Calculated properties

Compound & Space group & System & Method & Remark & Highest spin moment of any atom [Bohr magnetons] & expt. \\
\hline
MoInO4 & Cmmm & (010) surface, 6.8 Å film & HISS & - & 0.634 & - \\
cubic Cr$_2$MnSe$_4$ & Fd$\bar{3}$m & - & LDA+U & - & 4.502 & - \\
CrF5 & C2/c & - & DFT (LDA) & - & 0.894 & - \\
Mg4Zn11FeSe8Te8 & P3m1 & - & PBEsol+U & - & 3.559 & - \\
RbGeVCl6 & P312 & (11-20) surface, 9.8 Å film & HLE16 & - & 2.493 & - \\
BaCrS2 & P4/nmm & (001) surface, 9.0 Å film & hybrid DFT (HSE06) & - & 3.460 & - \\
monoclinic ThLi$_2$Rb$_2$O$_4$ & C2/m & Ta atom occupying a Th lattice site, dopant: Ta, 25% & hybrid DFT (HSE06) & - & 0.293 & - \\
double perovskite NiMnIn$_2$O$_6$ & - & (0 1 0) face, thickness t = 5.3 Å & DFT-PBEsol & doubtful: the result may have an error that comes from the set-up or the analysis & 2.518 & - \\
CdNiF4 & - & (010) film, about 10 Å thick ({110} on the underlying tetragonal axes), with Br for the outermost F & HSEsol & - & 1.792 & - \\
tetragonal TiIn$_2$FCl$_4$ & P4/mmm & - & DFT (r2SCAN) & - & 0.861 & - \\
rhombohedral RuPdF$_6$ & R$\bar{3}$ & - & hybrid DFT (HSE06) & - & 1.720 & - \\
tetragonal RuRb$_2$Cl$_4$Br$_2$ & I4/mmm & (1 0 0) face, thickness t = 14.2 Å & hybrid DFT (HSE06) & - & 1.567 & - \\
tetragonal In$_2$Ba$_3$O$_5$Se & P4/mmm & Bi atom occupying a Se lattice site, 1/4 substitution & SOGGA & doubtful: differences from other cells or methods may come from unequal k-meshes, smearings or other settings & 0.084 & - \\
VTiO$_4$ & - & (010) film, thickness ≈ 8 Å, indexed as {100} in the underlying tetragonal cell, S substituted for the outermost O & hybrid DFT (HSE06) & - & 0.839 & - \\
triclinic CuMg$_2$As$_2$O$_8$ & P$\bar{1}$ & (0 0 1) face, thickness t = 6.2 Å & HISS & - & 0.790 & - \\
monoclinic GdS$_2$ & P2$_1$/c & (0 0 1) face, thickness t = 15.5 Å & HISS & - & 7.012 & - \\
CoMnO3 & R-3 & - & r²SCAN+rVV10 & - & 2.589 & - \\
MnSc$_2$Mg$_2$S$_6$ & - & (110) film, roughly 10 angstroms thick, using the ordered phase's crystallographic axes & hybrid DFT (HSE06) & - & 4.444 & - \\
rhombohedral PuSrO$_4$ & R$\bar{3}$m & - & hybrid DFT (HSE06) & - & 2.433 & - \\
trigonal VMg$_2$I$_6$ & P$\bar{3}$1m & sheet, N = 2 layers & DFT (r2SCAN) & - & 2.654 & - \\
monoclinic H$_4$MnO$_2$Cl$_2$ & C2/m & - & SCAN & not the ground state & 4.545 & - \\
MgAl2O4 & Cmcm & Te substituting for Al, 1 in 12 & DFT-PBEsol & doubtful: differences from other cells or methods may come from unequal k-meshes, smearings or other settings & 0.181 & - \\
cubic CmO & Fm$\bar{3}$m & - & TM & not the ground state & 6.372 & - \\
Y2Fe3Al & P63/mmc & neutral H interstitial, 36-atom cell & DFT-PBEsol & doubtful & 1.632 & - \\
monoclinic MnAt$_2$ & C2/m & - & r²SCAN+rVV10 & - & 4.634 & - \\
NiSrF$_4$ & - & (010) film, ca. 7 Å thick, in the ordered crystal's own setting, outermost F sites occupied by Cl & HSE12s & - & 1.800 & - \\
tetragonal UOS & P4/nmm & - & hybrid DFT (HSE06) & - & 1.699 & ordered moment = 2 μB (PbFCl type, for U) \\
Zr3Fe & P4/mmm & (110) surface, 6.8 Å film & DFT (r2SCAN) & doubtful & 1.918 & - \\
triclinic MoNCl$_3$ & P$\bar{1}$ & neutral vacant Cl site (site 4 of 6), periodic cell with 40 atoms & DFT (r2SCAN) & doubtful: the result may have an error that comes from the set-up or the analysis & 0.319 & - \\
monoclinic Mn$_3$Rb$_2$S$_4$ & C2/m & - & DFT (r2SCAN) & not the ground state & 4.379 & - \\
NpSeO5 & P21/m & sheet, 2 layers & rVV10 & - & 0.780 & - \\
Rb2CuF5 & P4/mmm & - & DFT (LDA) & - & 0.000 & - \\